Simulation summary

trigonal AgHg2PaBr6 (space group P-3m1, #164) by HSE06 → calculated E_g^dir 1.90 eV, calculated energy gap including spin-orbit interaction 1.73 eV, calculated minimum vertical band gap in the presence of SOC 1.78 eV
tetragonal Sr4Sb2N (space group I4/mmm, #139) by r²SCAN+rVV10 → mean Bader charge on strontium atoms 1.39 e, mean Bader charge on antimony atoms -1.90 e, mean Bader charge on nitrogen atoms -1.75 e
hexagonal YNi2Sb (space group P63/mmc, #194) by r2SCAN → reflectance (λ = 450 nm) 38 %, reflectance (λ = 550 nm) 38 %, reflectance (λ = 633 nm) 41 %, reflectance (λ = 650 nm) 42 %
SrAgSb2 (space group P4/nmm) by r²SCAN+rVV10 → imaginary part of the interband dielectric function at 0.5 eV 80, imaginary part of the interband dielectric function at 0.75 eV 32, imaginary part of the interband dielectric function at 1 eV 14, imaginary part of the interband dielectric function at 1.25 eV 7.1, imaginary part of the interband dielectric function at 1.5 eV 4.3, imaginary part of the interband dielectric function at 2 eV 2.4